GeSe with an amorphous structure, reaction Ge-Ge + HF → Ge-F + H-Ge of one molecule with one Ge-Ge bond, at one 2.53 Å bond picked as typical, with the attacked Ge bonded to 2 Se and 2 Ge, and the leaving Ge to 2 Se and 2 Ge at angles of 95°, 108° and 139° to the bond, in the product | r2SCAN+rVV10 (remark: a learned potential made the glass; other bonds change too) | Bader charge of the attacked Ge 1.18 e | Bader charge of the leaving Ge 0.69 e | Bader charge of the molecule's F -0.77 e | Bader charge of the transferred H -0.31 e